First-principles data

| Compound | Symmetry | Case | Functional | Remark | Result |
|---|---|---|---|---|---|
| NiCuSn4 | P4/mmm | Cd_Sn center, 1 in 16 | PET-OMat-S (machine-learned potential) | - | substitution energy -0.07 eV |
| MoInO4 | P21/c | - | PET-OMat-S (machine-learned potential) | - | bulk modulus 150 GPa |
| SrLaZn2Si2 | P-3m1 | - | PET-OMat-S (machine-learned potential) | - | elastic constant C44 39.12 GPa; Poisson's ratio (Hill average) 0.201; longitudinal speed of sound in a polycrystal 4.978 km/s; transverse speed of sound in a polycrystal 3.046 km/s; elastic Debye temperature 349.8 K |
| NbWS2Se2 | Cm | Cu_i^{0} center, 24-atom cell, from the pure elements | PET-MAD-S 1.6 (machine-learned potential) | doubtful: it includes the strain energy of another functional's geometry | defect formation energy -0.33 eV |
| ZrSn3S7Se | P3m1 | neutral S interstitial, 36-atom cell, from the pure elements | r2SCAN+D3(BJ) | - | defect formation energy 1.31 eV |
| Ca2PdCuP2 | P-6m2 | Pt_Pd center, 1 in 4 | r2SCAN+rVV10 | - | substitution energy -0.35 eV |
| FeCo6Pd | P3m1 | - | PBEsol | without LO-TO splitting | top optical phonon 300 cm-1 |
| MgCd2Se3 | Cm | Vac_Se^{0} center (site 6 of 6), 24-atom cell | PBEsol+D3(BJ) | - | calculated widest gap near the Fermi level 1.250 eV; calculated gap between filled and empty levels 1.250 eV |
| Sr2Pt8SbP11 | P1 | - | PET-OMat-S (machine-learned potential) | - | energy of mixing from SrPt4Sb6 and SrPt4P6 in the C2/c structure 35.11 meV/atom |
| InAuNiSn (0 1 0) surface | C2/m | 4.1 Å film | PBEsol | - | surface energy 1.02 J/m2 |
| ordered Sn0.5Ge0.5Se0.25Te0.75 | P-1 | - | HSE12 | - | calculated band gap 0.53 eV |
| NiCu2Al2 | - | (0001) film, about 10 Å thick (on the ordered crystal's own axes), with In for the outermost Al | PBEsol | - | work function 3.65 eV |
| WSSe | Pm | freestanding sheet, 1 layer | rVV10 | - | cleavage energy 0.46 J/m2 |
| AuAg4 | R-3m | - | EAM (force field) | - | bulk modulus 110 GPa |
| Ag3O4 | P21/c | (010) surface, 13.8 Å film | r²SCAN | - | mean distance to the nearest neighbour 2.022 Å; distance between the film's outermost nuclei 12.43 Å; shortest distance between two atoms 1.989 Å |
| AuAg4Al (0 1 0) surface | Cmmm | 6.3 Å film | r²SCAN | - | surface energy 1.12 J/m2 |